First-principles data

| Compound | Method | d(Sn-Cl) for the reacting bond of reactant 1 [Å] | Mayer bond order of the first reactant's reacting tin–chlorine bond | Sn partial charge in the first reactant (Hirshfeld scheme) [e] | Reacting Al-C bond distance in reactant 2 [Å] | Mayer's bond order for the reacting aluminum-carbon bond in the second-listed reactant | Al Hirshfeld charge (reactant 2) [e] |
|---|---|---|---|---|---|---|---|
| Sn(CH3)Cl + Al(CH3)3 → Sn(CH3)2 + Al(CH3)2Cl (gas-phase ligand exchange) | ωB97X-D3(BJ) | 2.37 | 0.95 | 0.42 | 1.96 | 1.05 | 0.59 |